Calculated properties

Calculations on SnSi3C2Ge2 in Cm, monoclinic (under 1.5 GPa pressure) with LDA yield a near-Fermi-level density of states (DOS, window half-width ≈ 0.2 eV) of 0.238 states/eV per atom.